compound; system; functional; remark; result
reaction Ti(N(CH3)2)4* → Ti(CH3NCH2)(N(CH3)2)3* + H* on Si-terminated C54-TiSi2(111) precovered with 8.8 Cl per nm²; lateral cell area: 1.82 nm²; rev-vdW-DF2; "this method missed its lab check on clean surfaces' barriers; the surface itself rearranges; an adsorbed state may be short-lived; only a state on top of the layer, and a chemisorbed one may have been missed; the layer has a lower arrangement that the search missed; the layer rearranges into a higher form than its reference, and a lower one may exist; may include a further rebuilding of the surface"; Ea from the adsorbed reactant 1.60 eV
dissociation of adsorbed CH₃OH into adsorbed CH₃ and OH on Rh(211) with 1.7 cyclopentadienyl (Cp) per nm² already adsorbed; lateral cell area: 1.78 nm²; optB88-vdW//rev-vdW-DF2; "the same calculation in rev-vdW-DF2 missed its lab check on clean surfaces' barriers; the layer rearranges into a higher form than its reference, and a lower one may exist; the search may have missed a lower arrangement of the layer"; "Ea from the adsorbed reactant 1.65 eV; reverse barrier height, Eb,rev, from products at infinite separation on the surface 2.52 eV; transition-state energy referenced to the vapor-phase reactant 0.89 eV"